ZnHg$_{2}$SnS$_{4}$ (#121) | HSE06 | crystal density: 5.711 g/cm³ | average distance from each atom to its closest neighbor: 2.467 angstrom | lattice parameter a: 6.050 angstrom | length of lattice vector c: 11.34 angstrom | Sn-site bond length averaged over the 4 nearest neighbours: 2.783 angstrom
hexagonal diamond Si (P63/mmc), -1% biaxial strain in the (11-20) plane | TASK | calculated smallest direct gap: 1.694 eV; vs lab value: unstrained Si (Fd-3m): smallest direct gap = 3.3 eV (approximate direct optical transition threshold)
IrCsTe$_{2}$ (#166), +2.25% uniaxial strain along [0001], other dimensions held | LDA | calculated energy band gap: 0.7 eV
PdKCsCl$_{4}$ (#47) | B3PW91 | calculated smallest direct gap: 3.532 eV